MgZn2O3 (P-3m1) by TM (remark: doubtful: it includes the strain energy of another functional's geometry) -> E_f -1.9 eV atom⁻¹